{"formula": "pristine Au(111)", "case": "ordered monolayer of the phosphonic acid C12H11O3P (R-PO(OH)2 → RPO3H* + ½ H2, R = biphenyl-4-yl), 3.43 molecules/nm², 1 per cell", "xc": "rev-vdW-DF2", "remark": "this kind of calculation missed its lab check; without the herringbone reconstruction", "monolayer thickness (from the uncoated surface's top atom to the molecules', not counting H) [Å]": 10.2}